Computed values

DFT-r2SCAN predicts that GaAuO2 in No. 166 (at 20 GPa) has a volume of 11 A^3/atom.
DFT-r2SCAN gives AlCsSbH in No. 160 (remark: doubtful: two programs disagree under PBEsol) a CBM effective mass of 0.32 m₀.
DFT-PBEsol gives Mo2Nb in No. 67 an average DOS within approximately ±0.2 eV of the Fermi level of 0.584 states/eV per atom, a Voigt–Reuss–Hill shear modulus of 98.70 GPa, a modulus of elasticity (Hill average) of 260.9 GPa, a directionally averaged bare plasma frequency of 7.164 eV, a product of resistivity and electron mean free path, averaged over directions of 7.492 10⁻¹⁶ Ω m² and a Hill-averaged Poisson ratio of 0.322.
DFT-r2SCAN predicts that Al2Se2Te in I41md (remark: without LO-TO splitting) has a highest phonon wavenumber at q = 0 (without LO–TO splitting) of 432 cm⁻¹.
DFT-HSE06 predicts that Ga2Pt3NiCa4 in No. 8 has an enthalpy of formation of -0.9 eV atom⁻¹.
r2SCAN+D3(BJ) gives Ca4AsS2Cl in No. 139 a volume of 24 A^3/atom.
DD-RSH-CAM+SOC predicts that FrAu3S2 in P-3m1 has a theoretical direct band gap of 3.626 eV.
DFT-r2SCAN predicts that Eu2Pd3 in Immm has a bulk modulus B0 of 78 GPa.